Task: estimate the HSE06 on r2SCAN geometries result for an In atom (bonded to 5 O; to 6 O without the defect; 2.33 Å from the defect) at an O vacancy holding one H (charge +1; as H on metal; the missing O was bonded to 3 In; nearest metals In at 2.0 Å, In at 2.3 Å, In at 2.4 Å, In at 3.1 Å and In at 3.6 Å) in amorphous In-Ga-Zn oxide (In:Ga:Zn = 10:1:1) (remark: such values missed their lab check, which had only other elements; a learned potential made the glass).
Answer: quadrupole coupling constant C_Q of ¹¹⁵In 365 MHz

Task: estimate the r2SCAN molecular dynamics result for the recoil ejection of Al from the surface of clean (111) surface of aluminum (kick 50° from the outward normal at a random open azimuth to the Al atom, which has 9 Al-Al bonds to the surface and is outermost, 0.83 nm² cell at 0 K, one trajectory after a recoil of 6.658 eV).
Answer: sphere-integrated magnetic moment on the Al after 81.51 fs 0.00 Bohr magnetons, sphere-integrated magnetic moment on the Al after 98.33 fs 0.00 Bohr magnetons, sphere-integrated magnetic moment on the Al after 119.93 fs 0.10 Bohr magnetons and sphere-integrated magnetic moment on the Al after 143.37 fs 0.11 Bohr magnetons

Task: estimate the hybrid DFT (HSE06) result for the H–H complex (H_i–H_i) in rutile TiO2 (P4_2/mnm, tetragonal) (charge +1, spin 1/2, about C1 symmetry, nucleus: O with 3 Ti at 1.87 to 2.03 Å, 2.03 Å from the atom with the most spin) (remark: this charge is never the stable one).
Answer: ¹⁷O A_iso 6.12 MHz, b(¹⁷O) in A∥ = a + 2b -2.83 MHz, ∫(ρ↑ − ρ↓) dV over the atom's Voronoi cell 0.015 electrons, integrated s spin density inside the atomic PAW sphere -0.001 electrons and p-orbital spin population in the atom's PAW sphere -0.008 electrons

Task: estimate the ωB97M-V//ωB97X-D3(BJ) result for the gas-phase dissociative electron attachment e⁻ + GeEtCl3 → GeEtCl2 + Cl⁻ (remark: not checked against measurements).
Answer: thermodynamic energy threshold E_thr at 0 K 0.42 eV

Task: estimate the HSE06 on r2SCAN geometries result for a Zn atom (bonded to 4 O; 3.00 Å from the defect) at an O vacancy holding one H (charge +1; as H on metal; the missing O was bonded to 3 In and 1 Zn; nearest metals Zn at 2.1 Å, In at 2.1 Å, In at 2.6 Å, In at 2.8 Å and Ga at 3.0 Å) in amorphous InGaZnO4 (a-InGaZnO4) (remark: such values missed their lab check; a learned potential made the glass; the structure isn't a minimum in HSE06).
Answer: ⁶⁷Zn C_Q -20.9 MHz

Q: What does transition-state theory on optB88-vdW//r2SCAN+rVV10 (no better than guessing on published processes) give for the initial uptake of TiBr4 with no inhibitor on bare Cu(111) versus methylated amorphous SiO2 (a model of SiOCH), with 2.8 Si-CH3 and 1.4 OH per nm² (precursor at 10 Pa) (remark: r2SCAN+rVV10 missed its lab check on sticking probabilities; first steps on ideal surfaces, not a film's selectivity; one patch of a glass that a learned potential made; the limits are for a further step that takes 1 s or no time; the slab may have a lower form; this approach missed its lab check on selectivity; uptake on Cu(111) is rough)?
A: The lower limit of log10 of the uptake-rate ratio Cu(111)/SiOCH at 250 °C is -1.3, the lower limit of log10 of the uptake-rate ratio Cu(111)/SiOCH at 400 °C is -3.6, the lower limit of log10 of the uptake-rate ratio Cu(111)/SiOCH at 550 °C is -5.1, the log10(uptake rate on Cu(111) / uptake rate on SiOCH) at 250 °C, upper limit is 2.7, the log10(uptake rate on Cu(111) / uptake rate on SiOCH) at 400 °C, upper limit is 3.1 and the log10(uptake rate on Cu(111) / uptake rate on SiOCH) at 550 °C, upper limit is 3.3.

Q: What does r2SCAN + a Boltzmann size-effect model give for gamma-AlTi (P4/mmm, tetragonal) (single-crystalline, (100) top surface, I ∥ [010], specularity parameter p = 0 at all surfaces) (remark: not checked against measurements; its bulk resistivity comes from a calculation that missed its lab check)?
A: The film resistivity ρ at t = 5 nm, T = 295 K is 21.9 μΩ·cm, the film resistivity ρ at t = 10 nm, T = 295 K is 18.1 μΩ·cm and the film resistivity ρ at t = 20 nm, T = 295 K is 16.1 μΩ·cm.

Task: estimate the transition-state theory on rev-vdW-DF2//r2SCAN+rVV10 result for the reaction SiH2Cl2(g) → SiH2Cl* + Cl* (dissociative adsorption) at the two atoms of one dimer (bare Si and bare Si) on otherwise hydrogen-terminated silicon (001)-(2×1) with one antimony atom in the nearest equivalent top site not bonded to the reaction site (Sb site unoccupied by H, 2.36 nm² periodic cell) (remark: r2SCAN+rVV10 missed its lab check on barriers).
Answer: log10[k(800 °C)/s⁻¹], starting from the adsorbed state 11.5 and log10[k(1000 °C)/s⁻¹], starting from the adsorbed state 11.5

Q: What does scalar-relativistic LDA give for a single gas-phase pair of neutral V and Zn atoms (energies in the center-of-mass system, collision at zero impact parameter, lowest state found) (remark: not checked against measurements)?
A: The r_min at 1 eV is 1.898 Å, the r_min at 3 eV is 1.730 Å, the r_min at 10 eV is 1.479 Å, the r_min at 30 eV is 1.227 Å, the r_min at 100 eV is 0.962 Å and the r_min at 300 eV is 0.729 Å.

Task: estimate the PBEsol ΔSCF on r2SCAN+rVV10 geometries result for a Ru atom (bonded to 7 C, and to 3 Rh of the surface) of intact adsorbed Ru(EtCp)2 on adsorbate-free Rh(111) (adsorbate coverage of 1.01 per nm²) (remark: its lab check passed, but had no case like this; partly dissociated, with a bond stretched by over 18%; its calibration, in a metal, may not carry over; less sure for a transition metal in a compound).
Answer: Ru 3d5/2 core-electron binding energy (CEBE) from EF on a scale anchored to one measured line 279.86 eV

Q: What does RPBE//rev-vdW-DF2 give for breakdown of Ti(NH2)I already adsorbed on N/Ti-terminated TiN(100) into TiI* and NH2* (remark: this method puts whole depositions too far uphill)?
A: The reaction energy at infinite separation of the adsorbed species is 1.68 eV.

Task: estimate the ωB97M-V without VV10//ωB97X-D3(BJ) result for gaseous OsH2 (name: osmium dihydride) (remark: not checked against measurements).
Answer: static isotropic electronic polarizability α_iso 6.65 Å^3

Task: estimate the DFT (PBEsol) result for RuLaSi (P4/nmm, tetragonal) (r²SCAN geometry).
Answer: ballistic-limit conductance per cross-sectional area, current crossing the (001) plane 0.532 ×10¹⁵ S/m², ballistic-limit conductance per cross-sectional area, current crossing the (100) plane 0.428 ×10¹⁵ S/m², ballistic-limit conductance per cross-sectional area, current crossing the (110) plane 0.434 ×10¹⁵ S/m², ballistic-limit conductance per cross-sectional area, current crossing the (101) plane 0.492 ×10¹⁵ S/m² and ballistic-limit conductance per cross-sectional area, current crossing the (111) plane 0.466 ×10¹⁵ S/m²

Q: What does PBEsol on r2SCAN geometries give for Mo diffusion via vacancies in Zr (P6_3/mmc, hexagonal) (occupying the Zr lattice site, associated with a missing Zr atom) (remark: not checked against measurements)?
A: The solute–vacancy binding enthalpy at 0 K (positive when the pair is bound) is 0.20 eV.

Q: What does DD-RSH-CAM give for a P interstitial defect (P_i) in 3R-InSe (remark: a lower state may be missing; unreliable, as a larger cell changes the relaxation energy greatly; this method missed its lab check on levels)?
A: The reorganisation energy λ for hole capture by a centre of charge -1 is 0.31 eV and the average phonon energy ⟨ħω⟩ for hole trapping at a defect of charge -1 is 16 meV.

Task: estimate the r2SCAN+rVV10+SOC result for Au adatom, Se side, on free-standing monolayer Janus 2H-WSSe (remark: such values missed their lab check).
Answer: (1+/0) charge transition level above the VBM -0.24 eV, (1+/0) charge transition level below the CBM 1.82 eV, defect level ε(+1/0) with respect to the vacuum level -5.67 eV, (0/1−) charge transition level above the VBM 1.19 eV, (0/1−) charge transition level below the CBM 0.39 eV and defect level ε(0/-1) with respect to the vacuum level -4.24 eV